Calculated properties

[DFT-PBE] TaCdSe2 in P-6m2: bulk modulus B_0 = 38 GPa
[PET-MAD-S 1.6 (machine-learned potential)] TlY2CuS4 in Cmcm: bulk modulus B_0 = 57 GPa